KGeO6I (space group No. 149), neutral I self-interstitial, 54-atom simulation cell
functional: LDA
remark: doubtful: the moment doesn't fit the electron count, so bands are partly filled on this k-mesh
total spin moment per cell: 0.704 Bohr magnetons
largest on-site spin moment: 0.078 Bohr magnetons

NaCd4P3 (sodium cadmium phosphide) (space group No. 166)
functional: r²SCAN
volume per atom: 22.8 Å³/atom

(010) intermetallic CoPt5 surface (space group No. 65), 5.8 Å thick film
functional: r²SCAN
calculated energy band gap: 0.00 eV

(110) intermetallic VPt3Zn2 surface (space group No. 123), 7.8 Å thick film
functional: vdW-DF3-opt1
work function φ: 5.05 eV

Hf3Cu4Si2 (hafnium copper silicide) (space group No. 189), substitutional Co on the Cu site (12-fold site), 1 out of 12
functional: r²SCAN
a-axis length: 6.277 Å
c-axis lattice parameter: 3.927 Å
average bond length at the dopant site (12 nearest neighbors): 2.724 Å
change in average atomic volume: -0.481 %

ordered Hf0.5Zr0.5AsS (space group No. 44)
functional: optB88-vdW
DOS near E_F (about ±0.2 eV): 0.181 states/eV per atom

(100) intermetallic Zr2PdAl2 surface (space group No. 127), 19.4 Å thick film
functional: LDA
DOS near E_F (about ±0.2 eV): 0.613 states/eV per atom

Ca7CuPt2O12 (space group C2), Cl substituting for O (site 3 of 6), 1 in 24
functional: r²SCAN
a-axis length: 9.197 Å
length of lattice vector b: 9.495 Å
c-axis lattice parameter: 6.509 Å
mean separation between the doped site and its nearest neighbour (NN): 2.314 Å
change in average atomic volume: 2.907 %

Cs2MoF6 (cesium molybdenum fluoride) (space group No. 164), substitutional Ba on the Cs site, 1 out of 6
functional: PBEsol
ΔE_sub: -1.85 eV

Cd3S2Se (space group Cc), (010) surface, 7.3 Å film
functional: PBEsol
ionization energy: 5.84 eV

(101) intermetallic Hf5VRu4 surface (space group No. 123), 12.6 Å thick film
functional: HSE06
remark: not the ground state; doubtful
calculated energy band gap: 0.00 eV

intermetallic LaAuBi (space group No. 194)
functional: HSE06
calculated energy gap between occupied and unoccupied states: 0.000 eV

SbAsTe3 (space group No. 62), ultrathin sheet, 2 monolayers
functional: HSE06+D3
cleavage energy: 0.30 J/m²

BSe, neutral B vacancy in a sheet, 36-atom host supercell, B-rich regime
functional: r²SCAN
energy of formation: 2.17 eV

Ba2MgAu (space group P4/mmm)
functional: PET-OMat-S (machine-learned potential)
c44: 13.30 GPa
VRH Poisson's ratio: 0.281
longitudinal acoustic velocity (polycrystalline average): 2.570 km s⁻¹
shear sound speed (polycrystalline): 1.420 km s⁻¹
Debye temperature (elastic): 141.5 K

hexagonal diamond Si (space group P63/mmc), Cd substituting for Si, 1 in 48
functional: HSE06
largest on-site spin moment: 0.087 Bohr magnetons

Ag2SnS2Se (space group Cmc21), (100) surface, 6.1 Å film
functional: r²SCAN+D3(BJ)
E_surf: 0.33 J/m²

MgBe2N2 (magnesium beryllium nitride) (space group No. 164)
functional: HISS
calculated widest gap in the density of states around E_F: 6.203 eV
calculated energy gap between occupied and unoccupied states: 6.203 eV

In2Hf4BN (space group No. 164), substitutional Si on the In site, 1 out of 8
functional: HSE06
ΔE_sub: 0.30 eV

CrCo5 (space group Cm), (010) surface, 7.4 Å film
functional: r²SCAN
remark: doubtful: the cells may be in different spin or electronic states, so their differences needn't come from the stated change
E_surf: 2.33 J/m²

NbMoAlC (niobium molybdenum aluminum carbide) (space group No. 186)
functional: PBEsol
DOS near E_F (about ±0.4 eV): 0.454 states/eV per atom

In5CuS4Se4 (space group No. 111), substitutional Sb on the Se site, 1 out of 8
functional: r²SCAN+rVV10
ΔE_sub: 1.85 eV

intermetallic CoPtAl2 (space group No. 4)
functional: HSEsol
DOS near E_F (about ±0.4 eV): 0.194 states/eV per atom
electron spin polarization in an energy window around E_F: -22.85 %
largest on-site spin moment: 1.444 Bohr magnetons
formation energy referenced to the P213 phases of PtAl and CoAl: -120.9 meV per atom

ScPd2Pb (space group Fm-3m)
functional: PBEsol
volume per atom: 17.9 Å³/atom

Pt3Ag7 (space group Pmm2), (110) surface, 4.6 Å film
functional: vdW-DF-cx
work function φ: 5.01 eV

Au4In2Sb (gold indium antimonide) (space group No. 166), (10-11) surface plane, 6.2 Å thick film
functional: PET-MAD-S 1.6 (machine-learned potential)
E_surf: 0.55 J/m²

(11-20) ordered YAs0.5Sb0.5 surface (space group No. 194), 8.3 Å thick film
functional: PBEsol
E_surf: 1.17 J/m²

ordered Hf0.5Zr1.5SnS2Se4 (space group No. 8)
functional: MACE-MPA-0+D3(BJ) (machine-learned potential)
B_0: 30 GPa

Ta2W3Si10 (tantalum tungsten silicide) (space group No. 12), (100) surface plane, 12.5 Å thick film
functional: r²SCAN
average nearest-neighbor distance: 2.589 Å
extent of the slab's atomic coordinates along the surface normal: 12.02 Å
minimum nearest-neighbour distance: 2.528 Å

intermetallic LaScGa2 (space group No. 225)
functional: r²SCAN
a-axis length: 7.147 Å

MnPtSe4 (manganese platinum selenide) (space group No. 12), substitutional vanadium on the Mn site, 1 out of 6
functional: r²SCAN
remark: not the ground state; doubtful: it includes the strain energy of another functional's geometry
ΔE_sub: -0.21 eV

UO2Br, ultrathin sheet
functional: optB86b-vdW+U+SOC
E_vac − E_CBM: 5.56 eV